| formula | space group | functional | average DOS within approximately ±0.2 eV of the Fermi level [states/eV per atom] |
|---|---|---|---|
| BaAuZn₂Ga | I4mm, no. 107 | PBEsol+D3 | 0.557 |